DFT results

LiAg7 in Fm-3m was studied in SCAN (remark: doubtful: the k-mesh, or the interpolation on it, may be too coarse), where its density of states within about 0.2 eV of the Fermi level equals 0.280 states/eV per atom.

InAl2BSb4 in P3m1 was studied in DFT (PBE), where its density of states within about 0.2 eV of the Fermi level equals 0.096 states/eV per atom.

Within r2SCAN meta-GGA, Cr3FeAs4 in P2/m is found to have a density of states within about 0.2 eV of the Fermi level of 0.439 states/eV per atom, a spin polarisation near the Fermi level of 27.75 % and a largest spin moment on one atom of 2.694 μB.

CoPtSi2 in P21 was studied in DFT (PBE), where its density of states within about 0.2 eV of the Fermi level equals 0.404 states/eV per atom.

Mg2Co3Ni3C2 in P-4m2 (+3% biaxial strain parallel to (001), zero out-of-plane strain) was studied in DFT-LDA, where its density of states within about 0.2 eV of the Fermi level equals 0.659 states/eV per atom, its energy relative to the unstrained cell equals 28.68 meV/atom and its mean in-plane stress, positive in tension equals 13.81 GPa.

BaZrAl8 in C2/m was studied in DFT (PBEsol), where its density of states within about 0.2 eV of the Fermi level equals 0.398 states/eV per atom.

Within DFT (PBE), Heusler TiFe2Sn ((001) plane strained biaxially by +0.5%) (remark: doubtful) is found to have a density of states within about 0.2 eV of the Fermi level of 0.132 states/eV per atom.

Nb2CN in R-3m ((0001) plane strained biaxially by +3.6%) was studied in DFT-LDA, where its density of states within about 0.2 eV of the Fermi level equals 0.448 states/eV per atom, its energy relative to the unstrained cell equals 42.48 meV/atom and its mean in-plane stress, positive in tension equals 17.80 GPa.